{"formula": "Cr2Pt3", "sg": "#139", "xc": "HSE06", "remark": "doubtful: it relaxed to a cell whose proportions differ from the given one's by over 8%", "volume [Å³/atom]": 15.0}
{"formula": "Si3GeS6Se2", "sg": "#1", "xc": "HSE06+D3(BJ)", "volume [Å³/atom]": 24.5}
{"formula": "zinc-blende BeSe", "case": "under biaxial strain of +1% in the (001) plane", "xc": "r2SCAN+rVV10", "volume [Å³/atom]": 17.3}
{"formula": "Ti8CO", "sg": "Fm-3m", "xc": "HSEsol", "volume [Å³/atom]": 14.1}
{"formula": "InGa2Al2As5", "sg": "#119", "xc": "GFN1-xTB (tight binding)", "volume [Å³/atom]": 23.4}
{"formula": "TaRu3AlZn", "sg": "#139", "xc": "PBEsol", "volume [Å³/atom]": 14.0}
{"formula": "Ba2GaAl", "sg": "#160", "case": "under biaxial strain of +1.5% in the (0001) plane", "xc": "PET-OMat-S (machine-learned potential)", "volume [Å³/atom]": 42.0}
{"formula": "AgMgSn", "sg": "#107", "xc": "r2SCAN", "volume [Å³/atom]": 21.2}
{"formula": "Ti3RhNi2", "sg": "P4/mmm", "xc": "HSE06", "volume [Å³/atom]": 13.9}
{"formula": "RbAsCl3F", "sg": "P1", "xc": "AM05", "volume [Å³/atom]": 32.2}
{"formula": "IrB4", "sg": "#166", "xc": "TM", "volume [Å³/atom]": 8.2}
{"formula": "GaAlN2", "sg": "P3m1", "xc": "LDA", "volume [Å³/atom]": 10.9}
{"formula": "Cd4ZnS5", "sg": "#119", "xc": "r2SCAN", "volume [Å³/atom]": 24.1}
{"formula": "CdPdAu6", "sg": "#139", "case": "at 4 gigapascals", "xc": "r2SCAN+SOC", "volume [Å³/atom]": 16.8}
{"formula": "BaPdAgGa", "sg": "#160", "xc": "HSE12s", "volume [Å³/atom]": 25.5}
{"formula": "MoGaSb", "sg": "#107", "xc": "r2SCAN+SOC", "volume [Å³/atom]": 17.2}
{"formula": "MgTiPdIn", "sg": "#99", "xc": "r2SCAN", "volume [Å³/atom]": 18.2}
{"formula": "GaAl3N3Sb", "sg": "#8", "xc": "HSE12", "volume [Å³/atom]": 15.3}
{"formula": "SrH2SeS", "sg": "P3m1", "xc": "rVV10", "volume [Å³/atom]": 23.0}
{"formula": "HgCdSSe", "sg": "#186", "xc": "HISS", "volume [Å³/atom]": 26.9}
{"formula": "Ca3Mg", "sg": "#221", "xc": "vdW-DF3-opt1", "volume [Å³/atom]": 34.7}
{"formula": "CdMgS2", "sg": "#31", "xc": "r2SCAN+D3(BJ)", "volume [Å³/atom]": 23.6}
{"formula": "CaMgZn2Al", "sg": "I-4m2", "case": "+0.75% biaxial strain in the (001) plane", "xc": "r2SCAN+D3(BJ)-ATM", "volume [Å³/atom]": 20.4}
{"formula": "CoVO3", "sg": "Cmcm", "xc": "HSE06", "volume [Å³/atom]": 14.0}
{"formula": "Ta2GeP", "sg": "#7", "xc": "HSE06", "volume [Å³/atom]": 16.6}
{"formula": "ScHfIr2", "sg": "#123", "xc": "SevenNet-l3i5 (machine-learned potential)", "volume [Å³/atom]": 17.5}
{"formula": "Zn2SeS", "sg": "#115", "case": "superlattice period 1 + 1", "xc": "vdW-DF-C09", "volume [Å³/atom]": 21.5}
{"formula": "Pb4PtS4Se", "sg": "#166", "xc": "MACE-MPA-0 (machine-learned potential)", "volume [Å³/atom]": 24.8}
{"formula": "BaSrS2O8", "sg": "P-3m1", "xc": "r2SCAN+D3(BJ)-ATM", "volume [Å³/atom]": 16.8}
{"formula": "Al4InP3Se3", "sg": "#25", "xc": "MACE-MPA-0 (machine-learned potential)", "volume [Å³/atom]": 24.2}
{"formula": "Mg3HgS2Te2", "sg": "#156", "xc": "PET-OMat-S (machine-learned potential)", "volume [Å³/atom]": 29.0}
{"formula": "Ba2Cu3O5", "sg": "#65", "xc": "vdW-DF-cx", "volume [Å³/atom]": 15.0}